Calculated properties

LAK on r2SCAN geometries gives an O atom (bonded to 1 In and 2 Ga; 3.22 Å from the defect) (the lower in coupling of 2 such) at interstitial H (charge -1; as H on metal; nearest metals Zn at 1.7 Å, In at 1.9 Å, Ga at 2.9 Å, In at 3.1 Å and Ga at 3.5 Å) in amorphous InGaZnO4 (cooled at 270 K/ps) (remark: such values missed their lab check; a learned potential made the glass; usually not the lowest form at this charge; includes a lasting rearrangement of the glass) a ¹⁷O C_Q of 4.41 MHz.